First-principles data

r²SCAN on HSE06 geometries predicts that P on Si's site next to interstitial F in 4H-SiC in P63mc (4H polytype, charge +1, spin 1/2, on the quasi-cubic site of Si, about C1 symmetry, nucleus: F with 1 Si at 1.64 Å, part of the defect, 2.02 Å from the atom with the most spin) (remark: this charge is never the stable one) has an atomic spin population (Voronoi partitioning) of 0.087 electrons.